Calculated properties

## interstitial Cl in amorphous In-Ga-Zn oxide (In:Ga:Zn = 2:2:1), at a site where it rests at charge -1 as a chloride ion, with Cl bonded to Ga at 2.49 Å, In at 2.67 Å, In at 2.82 Å, In at 2.83 Å, Fermi level at the conduction band minimum, against ½Cl2
HISS results
remark: a learned potential made the glass; not checked against measurements; one site in one model
formation energy in charge state -1: -2.02 eV

## atomic carbon adsorbed on ruthenium (0001) with fluorine preadsorbed at 11.8 atoms/nm², surface cell area 1.02 nm²
RPBE//rev-vdW-DF2 results
remark: the same calculation in rev-vdW-DF2 missed its lab check on clean surfaces
energy of formation from CH4(g) and H2(g): 3.12 eV
adsorption energy penalty vs. the clean surface (positive = weaker binding): 1.67 eV

## CH2C(CH)CCH adsorption on Ru/Si-terminated CsCl-type RuSi(110)
optB88-vdW//rev-vdW-DF2 results
remark: the same calculation in rev-vdW-DF2 missed its lab check
energy of formation from CH4(g) and H2(g): 6.40 eV

## CH3CH2CH2CH on the Al/Ni-terminated (110) surface of NiAl
RPBE//rev-vdW-DF2 results
remark: the same calculation in rev-vdW-DF2 missed its lab check
energy of formation from CH4(g) and H2(g): 4.52 eV